## NbWTi2O8 (space group P2/m, #10), biaxially strained by +2% in the (010) plane, cell otherwise fixed
GGA-PBE results
electronic DOS in a window of about ±0.4 eV centered on the Fermi energy: 0.528 states/eV per atom
strain energy per atom: 13.71 meV atom⁻¹
half-trace of the in-plane stress tensor (compression negative): 9.133 GPa

## Re3MoO12 (space group P4/mmm, #123)
PET-MAD-S 1.6 (machine-learned potential) results
volume per atom: 13.2 Å^3/atom

## ZrGeSi2Se8 (space group I-4, #82)
GGA-PBEsol results
volume per atom: 21.9 Å^3/atom

## CdCo3O4 (space group Pm, #6)
r²SCAN results
remark: not the ground state
net magnetization: 1.13 Bohr magnetons per atom